Calculated properties

Q: What does optB86b-vdW give for tetragonal Ti2PtPd intermetallic (P4/mmm, No. 123)?
A: The density of states within about 0.2 eV of the Fermi level is 1.128 states/eV per atom and the mean Fermi velocity is 3.744 10⁵ m/s.

Q: What does GGA-PBEsol give for hcp Pb (P63/mmc, No. 194) (initial space group C2/m) (remark: doubtful)?
A: The energy relative to the fcc structure is 5.85 meV/atom.

Q: What does GGA-PBEsol give for tetragonal Sc2NbZn intermetallic (P4/mmm, No. 123)?
A: The density of states within about 0.2 eV of the Fermi level is 0.930 states/eV per atom, the mean Fermi velocity is 2.744 10⁵ m/s, the shear modulus (Hill average) is 43.81 GPa, the Young's modulus (Hill average) is 113.5 GPa, the elastic constant C11 is 145.3 GPa and the elastic constant C12 is 47.45 GPa.

Task: estimate the GGA-PBEsol result for NbWAu8 (Cmmm).
Answer: volume 16.8 Å³/atom

Q: What does HSEsol+SOC give for orthorhombic Li4Cs2AsSb (Pmm2, No. 25)?
A: The bulk modulus is 19 GPa.

Task: estimate the HSE result for tetragonal CaZnGa2Al intermetallic (I-4m2, No. 119) (+1.5% (001) biaxial strain) (remark: without LO-TO splitting).
Answer: top optical phonon 266 cm-1

Q: What does LDA give for BaSrS2O6 (R-3)?
A: The hole mass (harmonic mean over directions) is 4.913 m_e.

Q: What does r²SCAN give for rhombohedral LaCsSSe (R3m, No. 160)?
A: The lowest optical phonon at the zone centre (negative if imaginary) is 53.48 cm⁻¹, the mean lattice thermal conductivity at 300 K is 2.142 W/(m K), the lattice thermal conductivity across the c axis at 300 K is 2.486 W/(m K), the lattice thermal conductivity along the c axis at 300 K is 1.452 W/(m K) and the mean lattice thermal conductivity at 300 K with a single isotope of each element is 2.151 W/(m K).

Task: estimate the GGA-PBEsol result for Nb2MoSi6 (C222).
Answer: density of states within about 0.2 eV of the Fermi level 0.346 states/eV per atom, shear modulus (Hill average) 152.9 GPa, Young's modulus (Hill average) 364.7 GPa, Poisson's ratio (Hill average) 0.192, longitudinal speed of sound in a polycrystal 8.222 km/s and transverse speed of sound in a polycrystal 5.075 km/s

Q: What does PET-OMat-S (machine-learned potential) give for monoclinic bismuth selenide (Bi2Se3) (P21/m, No. 11)?
A: The lowest optical phonon at the zone centre (negative if imaginary) is 35.47 cm⁻¹.

Q: What does PBEsol0 give for orthorhombic calcium gold arsenide (CaAuAs) (Cmcm, No. 63)?
A: The volume is 21.7 Å³/atom.

Task: estimate the r²SCAN result for Ba2HfZrO6 (P4/mmm) (-2.4% biaxial strain in the (001) plane, other dimensions held).
Answer: energy relative to the unstrained cell 24.87 meV/atom and mean in-plane stress, positive in tension -11.78 GPa

Task: estimate the GGA-PBEsol result for MgVCl6 (R-3) (on the lattice of MgCrCl6).
Answer: lowest optical phonon at the zone centre (negative if imaginary) 105.9 cm⁻¹

Q: What does TASK give for tetragonal rubidium silver silicide (RbAgSi2) (P4/mmm, No. 123)?
A: The computed smallest direct gap is 1.462 eV.

Task: estimate the GGA-PBEsol result for MgCdHg4Te6 (P3m1) (+0.5% biaxial strain in the (0001) plane).
Answer: volume 34.5 Å³/atom

Task: estimate the GGA-PBEsol result for rhombohedral lutetium scandium indium nitride (Lu2Sc2InN5) (R3m, No. 160).
Answer: energy of formation -1.54 eV/atom

Task: estimate the vdW-DF result for tetragonal Zn2SiO4 (I-42m, No. 121).
Answer: elastic Debye temperature 415.8 K
Experiment gives Zn2SiO4 (willemite, R-3) a Debye temperature of 815 K (298 K, calorimetric, effective value from heat capacity at room temperature).

Task: estimate the r²SCAN result for orthorhombic Sr2Ag intermetallic (Pnnm, No. 58).
Answer: lowest optical phonon at the zone centre (negative if imaginary) 40.60 cm⁻¹

Task: estimate the GGA-PBEsol result for rhombohedral Zr2VAl3 intermetallic (R-3m, No. 166).
Answer: volume 17.3 Å³/atom

Task: estimate the r²SCAN result for Y2Ni3P4 (P-4m2).
Answer: density of states within about 0.2 eV of the Fermi level 0.299 states/eV per atom

Task: estimate the r2SCAN0 result for monoclinic Cd6Te5Se (Cm, No. 8).
Answer: computed band gap 2.27 eV

Task: estimate the optPBE-vdW result for orthorhombic CdHgSeTe (I212121, No. 24).
Answer: computed band gap 0.00 eV

Task: estimate the SOGGA result for monoclinic BiLaNa2Se2S2 (P2/m, No. 10).
Answer: mean electronic relative permittivity 7.185 and long-wavelength refractive index (mean over directions) 2.680

Task: estimate the HSE06+D3 result for Mo3WS12 (P4).
Answer: density 3.718 g/cm³, mean distance to the nearest neighbour 2.114 Å, lattice constant a 5.729 Å, lattice constant c 11.66 Å, mean distance from W to its 5 nearest neighbours 2.280 Å and mean distance from Mo to its 5 nearest neighbours 2.285 Å

Task: estimate the GGA-PBEsol result for hexagonal hafnium zinc gallium nitride (Hf4ZnGaN2) (P-6m2, No. 187).
Answer: energy of formation -1.13 eV/atom

Task: estimate the vdW-DF3-opt1 result for orthorhombic calcium lead sulfide (CaPb4S5) (Immm, No. 71) (remark: doubtful: it includes the strain energy of another functional's geometry).
Answer: energy of formation -1.00 eV/atom

Q: What does r2SCAN+rVV10 give for tetragonal CoNi5 intermetallic (P4/mmm, No. 123) (uniaxial strain ∥ [110]: -1.6%)?
A: The density of states within about 0.2 eV of the Fermi level is 1.060 states/eV per atom, the spin polarisation near the Fermi level is -75.73 % and the largest spin moment on one atom is 1.986 μB.

Q: What does PET-OMat-S (machine-learned potential) give for NbCoSi (F-43m)?
A: The volume is 15.0 Å³/atom.

Task: estimate the GGA-PBEsol result for orthorhombic In2CrSbO8 (Cmmm, No. 65).
Answer: volume 11.7 Å³/atom

Task: estimate the EV93 result for trigonal barium calcium phosphide (BaCa2P2) (P-3m1, No. 164).
Answer: computed smallest direct gap 1.914 eV

Task: estimate the r²SCAN result for cubic cadmium lanthanum oxide (CdLa3O) (Pm-3m, No. 221) (uniaxial strain ∥ [110]: +2%).
Answer: density 6.825 g/cm³, mean distance to the nearest neighbour 2.751 Å, shortest distance from La to its first shell of neighbours 2.530 Å, longest distance from La to its first shell of neighbours 2.560 Å and mean transverse strain -0.514 %

Q: What does PET-OMat-S (machine-learned potential) give for CsRb2MgI5 (Immm)?
A: The shear modulus (Hill average) is 4.26 GPa, the Young's modulus (Hill average) is 11.29 GPa, the Poisson's ratio (Hill average) is 0.323, the longitudinal speed of sound in a polycrystal is 2.112 km/s, the transverse speed of sound in a polycrystal is 1.080 km/s and the elastic Debye temperature is 98.71 K.